DFT results

Calculations on ilmenite-type CaSnO₃ (carriers: electrons) with full matrix elements in PBEsol, on HSE06's bands yield an electron mobility calculated with full electron–phonon matrix elements of 150 cm²/Vs.

Calculations on SrAl₂C₂ (space group P-3m1, No. 164) (carriers: electrons) with full matrix elements in PBEsol, on HSE06's bands yield an electron mobility calculated with full electron–phonon matrix elements of 190 cm²/Vs.

With full matrix elements in PBEsol, on HSE06's bands, we obtain for BaSn₂Te₃ (space group P-3m1, No. 164) (carriers: both) an electron mobility calculated with full electron–phonon matrix elements of 220 cm²/Vs and a hole mobility μh (full matrix elements) of 210 cm²/Vs.

Calculations on BaMg₂BiSb (space group P2/m, No. 10) with full matrix elements in PBEsol, on HSE06's bands yield an electron mobility calculated with full electron–phonon matrix elements of 110 cm²/Vs.

Calculations on HgZn₃BeSe₅ (space group P1, No. 1) (carriers: electrons) with full matrix elements in PBEsol, on HSE06's bands yield an electron mobility calculated with full electron–phonon matrix elements of 590 cm²/Vs.

Calculations on MgIn2SiP4 (space group I-42m) (carriers: electrons) with full matrix elements in PBEsol, on HSE06's bands yield an electron mobility calculated with full electron–phonon matrix elements of 660 cm²/Vs.

Calculations on Rb₂PbO₃ (space group Cmc2₁, No. 36) (carriers: electrons) with full matrix elements in PBEsol, on HSE06's bands yield an electron mobility calculated with full electron–phonon matrix elements of 35 cm²/Vs.

Calculations on MgSnN₂ (space group I-42d, No. 122) with full matrix elements in PBEsol, on HSE06's bands yield an electron mobility calculated with full electron–phonon matrix elements of 1300 cm²/Vs.

With full matrix elements in PBEsol, on HSE06's bands, we obtain for BeAl₂C₂ (space group R3m, No. 160) (carriers: electrons) an electron mobility calculated with full electron–phonon matrix elements of 880 cm²/Vs.

Calculations on c-Zr₃N₄ with full matrix elements in PBEsol, on HSE06's bands yield an electron mobility calculated with full electron–phonon matrix elements of 450 cm²/Vs.

With full matrix elements in PBEsol, on HSE06's bands, we obtain for ZnPtS2 (space group P42/mmc) (carriers: both) an electron mobility calculated with full electron–phonon matrix elements of 270 cm²/Vs.

Calculations on As₂Te₂S (space group R-3m, No. 166) with full matrix elements in PBEsol, on HSE06's bands yield an electron mobility calculated with full electron–phonon matrix elements of 1200 cm²/Vs.